Calculated properties

Co4GaGe3 (R3, rhombohedral) / r2SCAN / worst-axis resistivity scaling figure of merit ρ0 × λ: 33.8 ×10⁻¹⁶ Ω m² / spin polarisation of the current: 100 %